DFT results

(11-20) NaGeBiTe3 surface in P3m1, slab thickness = 8.6 Å / GGA-PBEsol / EA: 3.70 eV